Simulation summary

paraelectric LiNbO3 (space group R-3c) / hybrid DFT (HSE06) / theoretical Eg: 3.94 eV [observed: LiNbO3 (R3c): optical gap = 3.78 eV (single crystal, indirect, non-reduced crystal, optical absorption)]
monoclinic GaCa₂GeN (space group P2₁/m) / DFT (r2SCAN) / theoretical Eg: 0.11 eV